Simulation summary

- Ge3C in P-4m2, tetragonal: MACE-MPA-0 (machine-learned potential) mean atomic volume 16.7 Å³/atom
- TaCu3SeS3 in R3m, rhombohedral: PET-OMat-S (machine-learned potential) mean atomic volume 21.6 Å³/atom
- Ba2PbHfO6 in Fm-3m: MACE-MPA-0 (machine-learned potential) mean atomic volume 15.6 Å³/atom
- wolframite-type TaScO4 in P2/c, monoclinic: PBE mean atomic volume 11.9 Å³/atom